Simulation summary

MoS3SeTa (P3m1, trigonal) by HSE06+D3(BJ) → density of states within about 0.2 eV of the Fermi level 0.334 states/eV per atom
Ag-Rh-Cu compound AgRhCu3 (P2/m, monoclinic) by DFT-PBEsol → density of states within about 0.4 eV of the Fermi level 0.664 states/eV per atom, highest zone-centre vibration of the computed cell 265.6 cm⁻¹, energy of mixing from Rh2Cu3 and Ag2Cu3 in the R-3m structure 89.86 meV/atom